According to DFT-PBEsol, PuRu (Pm-3m, no. 221) (uniaxial ε_[110] = +2.4%, ε_⊥ = 0) (remark: doubtful; without LO-TO splitting) has a highest zone-center phonon frequency of 119 cm-1.
At the DFT (r2SCAN) level, Zr3AlC (Pm-3m, no. 221) shows a volume of 18 Å³/atom.